Calculated properties

Sc4MgPdAl2 (space group R-3m) by r2SCAN meta-GGA => Sc 3d electron count per atom (filled states) 1.9, band center ε_3d − EF of occupied Sc states -1.73 eV, Pd 4d electron count per atom (filled states) 9.3, band center ε_4d − EF of occupied Pd states -3.54 eV, Al 3p electron count per atom (filled states) 2.9, band center ε_3p − EF of occupied Al states -2.16 eV
TlCsGeSe2S (space group P-1) by r2SCAN+rVV10 => Cs 5p electron count per atom (filled states) 6.0, cesium 5p band centre (filled states only, valence band top at zero) -7.85 eV, Tl 6s electron count per atom (filled states) 1.9, thallium 6s band centre (filled states only, valence band top at zero) -4.03 eV, Tl 6p electron count per atom (filled states) 1.0, Ge 4s electron count per atom (filled states) 1.2
cesium sodium zirconium bromide Cs2NaZrBr6 (space group Fm-3m) by r2SCAN+rVV10 => Cs 5p electron count per atom (filled states) 6.0, cesium 5p band centre (filled states only, valence band top at zero) -9.69 eV, Zr 4d electron count per atom (filled states) 2.7, Br 4p electron count per atom (filled states) 5.6, bromine 4p band centre (filled states only, valence band top at zero) -4.41 eV
Sr3Zn3Al (space group C2/m) by r2SCAN meta-GGA => Zn 3d electron count per atom (filled states) 10, band center ε_3d − EF of occupied Zn states -7.27 eV, Al 3p electron count per atom (filled states) 3.4, band center ε_3p − EF of occupied Al states -1.76 eV
Ti5Os2 intermetallic (space group R-3m) by r2SCAN meta-GGA => Ti 3d electron count per atom (filled states) 2.9, band center ε_3d − EF of occupied Ti states -1.78 eV, Os 5d electron count per atom (filled states) 7.1, band center ε_5d − EF of occupied Os states -2.83 eV
TlH2Br3 (space group C2/c) by r2SCAN+rVV10 => Tl 6s electron count per atom (filled states) 2.0, thallium 6s band centre (filled states only, valence band top at zero) -3.24 eV, Tl 6p electron count per atom (filled states) 0.8, H 1s electron count per atom (filled states) 0.6, hydrogen 1s band centre (filled states only, valence band top at zero) -4.93 eV, Br 4p electron count per atom (filled states) 5.3
C9H9ClO3 (space group P21) by r2SCAN+rVV10 => Cl 3p electron count per atom (filled states) 5.1, chlorine 3p band centre (filled states only, valence band top at zero) -3.48 eV
Zr2Cu2Sn intermetallic (space group Cmmm) by r2SCAN meta-GGA => Zr 4d electron count per atom (filled states) 3.2, band center ε_4d − EF of occupied Zr states -2.04 eV, Cu 3d electron count per atom (filled states) 9.6, band center ε_3d − EF of occupied Cu states -3.52 eV, Sn 5s electron count per atom (filled states) 1.4, band center ε_5s − EF of occupied Sn states -8.02 eV
Sr2Au2Zn intermetallic (space group Immm) by r2SCAN meta-GGA => Au 5d electron count per atom (filled states) 9.8, band center ε_5d − EF of occupied Au states -4.73 eV, Zn 3d electron count per atom (filled states) 10, band center ε_3d − EF of occupied Zn states -7.46 eV
C18H24N2O4Pd (space group P-1) by r2SCAN+rVV10 => C 2p electron count per atom (filled states) 2.8, carbon 2p band centre (filled states only, valence band top at zero) -5.24 eV, O 2p electron count per atom (filled states) 4.7, oxygen 2p band centre (filled states only, valence band top at zero) -3.56 eV
C6H6Cl2KNO3S (space group P21/c) by r2SCAN+rVV10 => K 3p electron count per atom (filled states) 6.0, potassium 3p band centre (filled states only, valence band top at zero) -11.63 eV, C 2p electron count per atom (filled states) 2.8, carbon 2p band centre (filled states only, valence band top at zero) -4.81 eV, O 2p electron count per atom (filled states) 4.9, oxygen 2p band centre (filled states only, valence band top at zero) -3.62 eV
C12H12CdI2N6 (space group P-1) by r2SCAN+rVV10 => H 1s electron count per atom (filled states) 0.6, hydrogen 1s band centre (filled states only, valence band top at zero) -5.75 eV, I 5p electron count per atom (filled states) 5.6, iodine 5p band centre (filled states only, valence band top at zero) -1.37 eV
indium chromium tin bromide In2CrSnBr6 (space group P-1) by r2SCAN+U+rVV10 => In 5s electron count per atom (filled states) 1.9, indium 5s band centre (filled states only, valence band top at zero) -2.52 eV, In 5p electron count per atom (filled states) 0.8, Cr 3d electron count per atom (filled states) 4.7, chromium 3d band centre (filled states only, valence band top at zero) -1.72 eV, Sn 5s electron count per atom (filled states) 1.9
RhZn2In intermetallic (space group I4/mmm) by r2SCAN meta-GGA => Rh 4d electron count per atom (filled states) 8.7, band center ε_4d − EF of occupied Rh states -2.40 eV, Zn 3d electron count per atom (filled states) 10, band center ε_3d − EF of occupied Zn states -7.69 eV, In 5s electron count per atom (filled states) 1.3, band center ε_5s − EF of occupied In states -6.72 eV
strontium titanium fluoride Sr2TiF7 (space group P21/c) by r2SCAN+U => Ti 3d electron count per atom (filled states) 1.9, titanium 3d band centre (filled states only, valence band top at zero) -3.41 eV, F 2p electron count per atom (filled states) 5.7, fluorine 2p band centre (filled states only, valence band top at zero) -5.29 eV
Ba2Nb6O21Te2 (space group C2/m) by r2SCAN meta-GGA => Te 5p electron count per atom (filled states) 1.9, tellurium 5p band centre (filled states only, valence band top at zero) -3.83 eV, O 2p electron count per atom (filled states) 4.9, oxygen 2p band centre (filled states only, valence band top at zero) -2.24 eV
C4H8CuN4O8 (space group C2/c) by r2SCAN+rVV10 => Cu 3d electron count per atom (filled states) 9.2, copper 3d band centre (filled states only, valence band top at zero) -2.18 eV, C 2p electron count per atom (filled states) 2.4, carbon 2p band centre (filled states only, valence band top at zero) -5.49 eV, O 2p electron count per atom (filled states) 4.6, oxygen 2p band centre (filled states only, valence band top at zero) -3.99 eV
BaFeGe2 (space group C2/m) by r2SCAN meta-GGA => Ge 4p electron count per atom (filled states) 3.3, band center ε_4p − EF of occupied Ge states -2.31 eV
N2H7VO5P (space group P21) by r2SCAN+U+rVV10 => N 2p electron count per atom (filled states) 4.3, nitrogen 2p band centre (filled states only, valence band top at zero) -7.05 eV, H 1s electron count per atom (filled states) 0.5, hydrogen 1s band centre (filled states only, valence band top at zero) -7.94 eV
rubidium cobalt plutonium oxide Rb2CoPu3O12 (space group P-1) by r2SCAN+U => Rb 4p electron count per atom (filled states) 6.0, rubidium 4p band centre (filled states only, valence band top at zero) -9.17 eV, Co 3d electron count per atom (filled states) 6.7, cobalt 3d band centre (filled states only, valence band top at zero) -4.71 eV, Pu 6d electron count per atom (filled states) 1.5, plutonium 6d band centre (filled states only, valence band top at zero) -3.73 eV
nickel rhodium zinc boride NiRh5Zn2B2 (space group P4/mbm) by r2SCAN meta-GGA => Ni 3d electron count per atom (filled states) 8.7, band center ε_3d − EF of occupied Ni states -2.12 eV, Rh 4d electron count per atom (filled states) 8.4, band center ε_4d − EF of occupied Rh states -2.87 eV, Zn 3d electron count per atom (filled states) 10, band center ε_3d − EF of occupied Zn states -7.11 eV
Pd4Cu5Al (space group P-1) by r2SCAN meta-GGA => Pd 4d electron count per atom (filled states) 9.4, band center ε_4d − EF of occupied Pd states -3.14 eV, Cu 3d electron count per atom (filled states) 9.8, band center ε_3d − EF of occupied Cu states -2.53 eV, Al 3p electron count per atom (filled states) 2.3, band center ε_3p − EF of occupied Al states -4.13 eV
CrRh3 intermetallic (space group Pm-3m) by r2SCAN meta-GGA => Cr 3d electron count per atom (filled states) 4.9, band center ε_3d − EF of occupied Cr states -2.39 eV, Rh 4d electron count per atom (filled states) 8.2, band center ε_4d − EF of occupied Rh states -3.07 eV
TiPtGa intermetallic (space group P63/mmc) by r2SCAN meta-GGA => Ti 3d electron count per atom (filled states) 2.8, band center ε_3d − EF of occupied Ti states -2.12 eV, Pt 5d electron count per atom (filled states) 8.9, band center ε_5d − EF of occupied Pt states -4.14 eV, Ga 4s electron count per atom (filled states) 1.2, band center ε_4s − EF of occupied Ga states -7.47 eV